Simulation summary

Within optB88-vdW//rev-vdW-DF2, the (100) surface of CuAl [C2/m] (outer planes as cut: Cu/AlCu/Cu/Al at depths of 0.0/1.1/2.2/2.3 Å, axes: 12.1 × 4.1 × 6.9 Å) (remark: not checked against measurements) is found to have a WF of 4.58 eV.
A Ga atom (neighbours O at 1.82, 1.82 and 1.82 Å; H at 1.66 Å; nearest metal Zn at 3.10 Å; 1.66 Å from the defect) at an O vacancy holding two H (charge 0; as two H on metals; the missing O was bonded to 2 In and 1 Ga; nearest metals Ga at 1.8 Å, In at 2.1 Å, Zn at 3.0 Å, In at 3.2 Å and Zn at 3.4 Å) in amorphous oxide with a metal composition of In:Ga:Zn = 5:1:6 was studied in HSE06 ΔSCF on r²SCAN geometries (remark: not checked against measurements; a learned potential made the glass; includes a lasting rearrangement of the glass), where its Ga 2p core-level binding energy shift relative to the Ga average in the defect-free film equals 0.29 eV.
Within rev-vdW-DF2//r²SCAN+rVV10, the reaction Si-H* + MoOCl4 → Si-MoOCl3* + HCl (ligand exchange on a hydrogen-ended surface) on H-passivated Si(100)-(2×1), each dimer atom bonded to one H (1.18 nm² cell) (remark: not checked against measurements) is found to have an energy of reaction between isolated reactants and isolated products of 0.02 eV, a best-site reaction energy including product desorption, from separated reactants to separated products (best of the sites found) of -0.08 eV, an energy of reaction from isolated reactants to adsorbed products, before any product desorbs of -0.05 eV and a ΔE_des of the gaseous product of 0.07 eV.
Within transition-state theory on ωB97M-V//r²SCAN+rVV10, the reaction MoO2Cl* + H2 → MoHOCl(OH)* on hydroxylated monoclinic ZrO2(-111), with 4.5 bridging OH per nm², carrying the product of O-H* + MoO2Cl2 → O-MoO2Cl* + HCl (1.33 nm² cell, gas at 10 Pa) (remark: not checked against measurements; the precursor's own reaction is doubtful; the product can fall back, so it assumes a further step that takes 1 s; with estimated vibrations) is found to have a lg(r_net / s⁻¹) per site, competing pathways excluded, T = 150 °C of -17.9, a lg(r_net / s⁻¹) per site, competing pathways excluded, T = 250 °C of -14.5, a lg(r_net / s⁻¹) per site, competing pathways excluded, T = 350 °C of -13.9 and a lg(r_net / s⁻¹) per site, competing pathways excluded, T = 450 °C of -13.6.
Within optB88-vdW//rev-vdW-DF2, H₂O* + F* → HF* + OH* on Rh(111) (remark: not checked against measurements) is found to have a Δ_rE for separately adsorbed species of 0.21 eV.
a neutral V atom interacting with a neutral Rb atom in vacuum (lowest electronic state found) was studied in scalar-relativistic r²SCAN, where its energy of the second-lowest electron configuration found relative to the lowest at r = 0.7 Å equals 0.04 eV, its energy of the second-lowest electron configuration found relative to the lowest at r = 0.8 Å equals 0.10 eV, its energy of the second-lowest electron configuration found relative to the lowest at r = 0.9 Å equals 0.54 eV, its energy of the second-lowest electron configuration found relative to the lowest at r = 1 Å equals 0.50 eV, its energy of the second-lowest electron configuration found relative to the lowest at r = 1.1 Å equals 0.77 eV and its energy of the second-lowest electron configuration found relative to the lowest at r = 1.6 Å equals 0.79 eV.
SeEt2 adsorbed on α-cristobalite SiO2(101) with 4.9 single silanols per nm² (coverage 0.61 per nm², intact) was studied in RPBE-D3//r²SCAN+rVV10 (remark: the same calculation in r2SCAN+rVV10 missed its lab check), where its binding energy to the surface (negative if bound) equals -0.70 eV.
Within HSE06 (partly with r²SCAN force constants) + T-matrix and Boltzmann transport, a P substitutional on O (P_O) in monoclinic hafnia [#14] (threefold O site, charge +5, P relaxed off the site, like an interstitial beside a vacancy, no free-carrier scattering, 1e20 defects/cm³, averaged over directions) (remark: the same calculation in r2SCAN missed its lab check on dopants that give free carriers; the defect's scattering is probably a little low; the host's anharmonic force constants fit less well than usual) is found to have a relative decrease in lattice thermal conductivity κ_L at 300 K of 32 % and a Δ(1/κ) at 300 K of 37 m K/kW.
Within ωB97M-V/C-PCM//B3LYP-D4, the Si–O bond-breaking reaction of the SiO₂ model cluster Si(OH)F₂-OSiH₃ with HO₂⁻ (O–O bond retained) in water (3 further explicit waters, etchant at 1 mol/L, associative path) (remark: this method missed its lab check) is found to have a Gibbs free energy of the third intermediate (adduct) relative to the separated reactants at 25 °C of 6.3 kJ mol⁻¹, a ΔG_TS4 relative to the sum of the isolated reactants (Si-O scission, T = 25 °C) of 6.0 kJ mol⁻¹ and a free energy of the product complex with respect to the isolated reactants at 25 °C of -34.3 kJ mol⁻¹.
the Σ33 (225)[1-10] symmetric tilt grain boundary in fcc Cu was studied in r²SCAN + Landauer transport (remark: this method missed its lab check; may include another fault beside the boundary; a lower structure may exist; may depend on the cell's size; the boundary changed form in its last relaxation), where its RA equals 0.102 fΩ m², its mean electron reflectivity equals 10.4 % and its area-normalized Landauer conductance equals 1.015 ×10¹⁵ S/m².
the surface reaction cyclo[CCHCHCHCH](a) → CHCHCHCHC(a) on the Mo(321) facet was studied in r²SCAN+rVV10//rev-vdW-DF2 (remark: not checked against measurements), where its Δ_rE for separately adsorbed species equals -0.57 eV.
MoO2Cl2 adsorbed on bare hexagonal La2O3(0001) (coverage 0.83 per nm², intact) was studied in ωB97M-V//r²SCAN+rVV10 (remark: not checked against measurements), where its binding energy to the surface (negative if bound) equals -2.52 eV.
Within optB88-vdW//rev-vdW-DF2, Ni(iPr-dad)2 adsorbed on Ni-terminated δ-Ni2Si(100) (axes b < a < c) (iPr-dad: 1,4-diisopropyl-1,4-diazabutadiene) (remark: the same calculation in rev-vdW-DF2 missed its lab check on binding energies) is found to have a G_ads (harmonic), 10 Pa, 200 °C of -0.77 eV, a G_ads (harmonic), 10 Pa, 300 °C of -0.44 eV and a G_ads (harmonic), 10 Pa, 400 °C of -0.11 eV.
SiH₄ on unpassivated, bare Ir(111) (coverage 0.98 per nm², reacted: split into SiH (on Ir) and 3 × H (on Ir), 3 Si-H bonds opened) was studied in vdW-DF2 (remark: the same calculation in r2SCAN+rVV10 missed its lab check), where its reactive adsorption energy relative to the gas-phase molecule (negative = exothermic) equals -1.78 eV.
Within DFT-HSE06, a Si vacancy near the SiO₂/4H-SiC interface, with SiO₂ on both polar faces (0.7 Å into the 4H-SiC from interface 1, the Si face, (0001), of 4H-SiC against SiO2, at a site bonded to 3 C + 1 O) (remark: one site in one model; the defect moves or rebonds away from this site; includes a wider rearrangement of the stack; this method missed its lab check) is found to have a Fermi level above the 4H-SiC VBM at which charge states +2 and +1 have equal formation energy of 1.17 eV, a depth of the +2/+1 charge transition level below the conduction band edge of 4H-SiC of 1.96 eV, an E(+2/+1) − E_V, with E_V of amorphous SiO₂ of 3.35 eV, a (+2/+1) charge transition level below the CBM of amorphous SiO₂ of 4.12 eV, a Fermi level above the 4H-SiC VBM at which charge states +1 and 0 have equal formation energy of 2.22 eV and a depth of the +1/0 charge transition level below the conduction band edge of 4H-SiC of 0.91 eV.
Within r²SCAN+rVV10, a (110)-cut slab of B1-MgO (Fm-3m) with 10 cationic layers and vacuum on both sides (2×2 cell, with 5 HF taken up on each face per 50 Å² cell) (remark: not checked against measurements) is found to have a mean effective coordination number CN_eff for cation plane 1 from the top surface and its counterpart from the bottom surface of 5.3, a mean effective coordination number CN_eff for cation plane 2 from the top surface and its counterpart from the bottom surface of 5.9, a mean effective coordination number CN_eff for cation plane 3 from the top surface and its counterpart from the bottom surface of 6.0, a mean effective coordination number CN_eff for cation plane 4 from the top surface and its counterpart from the bottom surface of 6.0 and a mean effective coordination number CN_eff for cation plane 5 from the top surface and its counterpart from the bottom surface of 6.0.
the fourth transition state in the aqueous cleavage of the Sn-O bond of Sn(CH3)(OH)2-OSn(OH)2CH3 (a cluster model of a tin-oxo resist) by oxalic acid (3 further explicit waters, etchant at 1 mol/L, a path on which the metal first binds the new group; at this point: Sn-O breaks) was studied in B3LYP-D4/C-PCM, where its Sn–O distance to the leaving group equals 3.145 Å and its imaginary frequency magnitude equals 72 cm-1.
Methoxo(methyl)bis(methylcyclopentadienyl)hafnium adsorbed on a full inhibitor layer of aniline (bound by aniline → C6H6N* + ½ H2; 2.0 per nm²) on clean tungsten (110) surface (1.48 nm² cell) was studied in r²SCAN+rVV10 (remark: not checked against measurements), where its energy change on adsorption of the intact molecule (negative if bound) equals -1.13 eV.
Within scalar-relativistic CCSD(T), a neutral H atom interacting with a neutral Sb atom in vacuum (lowest electronic state found, head-on collision, by centre-of-mass energy) (remark: not checked against measurements) is found to have a minimum interatomic separation R_min in a collision at 1 eV of 1.223 Å, a minimum interatomic separation R_min in a collision at 3 eV of 1.144 Å, a minimum interatomic separation R_min in a collision at 10 eV of 0.984 Å, a minimum interatomic separation R_min in a collision at 30 eV of 0.777 Å, a minimum interatomic separation R_min in a collision at 100 eV of 0.534 Å and a minimum interatomic separation R_min in a collision at 300 eV of 0.3573 Å.
Within RPBE at r²SCAN's lattice, C on Al's site next to N on O's site in α-Al2O3 [R-3c] (charge -2, C1 symmetry, local vibrational mode: the only one, mainly a stretch of C-N) (remark: its lab check passed, but had no case like this) is found to have a wave number within the harmonic approximation of 1694 cm-1.
A Ga atom (bonded to 5 O at 1.86 to 2.05 Å) in amorphous oxide with a metal composition of In:Ga:Zn = 1:3:2 (defect-free, quenched sample 2) was studied in HSE06 on r²SCAN geometries (remark: such values missed their lab check; a learned potential made the glass), where its C_Q(⁷¹Ga) equals 27.6 MHz.
Within a collision-limit estimate on r²SCAN-D4//PBE0-D3(BJ), the gas-phase reaction Ir(thd)(CO)2 → Ir(thd)(CO) + CO (thd: 2,2,6,6-tetramethyl-3,5-heptanedionato) (remark: not checked against measurements) is found to have a log10 of the upper-bound first-order rate constant (s⁻¹) in the high-pressure limit at 200 °C of -15.8, a log10 of the upper-bound first-order rate constant (s⁻¹) in the high-pressure limit at 300 °C of -9.8 and a log10 of the upper-bound first-order rate constant (s⁻¹) in the high-pressure limit at 400 °C of -5.6.
Within RPBE//rev-vdW-DF2, the *Al(CH₃CH(CH₂)CH₃)3 + *CoCl₂ → *Al(CH₃CH(CH₂)CH₃)3Cl + *CoCl step over the Al–Co-terminated CoAl (110) facet (remark: this method puts whole depositions too far uphill; the program warned about an electronic state) is found to have a Δ_rE for separately adsorbed species of -0.49 eV.
Within PBE0-D3(BJ)/SMD//B3LYP-D4 with no outer waters, the aqueous conversion of [W(OH)5(H2O)]⁻ (distorted octahedral, triplet) to [WO(OH)3]⁻ (square planar, singlet) (balanced by liquid water) (remark: not checked against measurements) is found to have a standard Gibbs free energy change at 25 °C of -1.3 kJ mol⁻¹.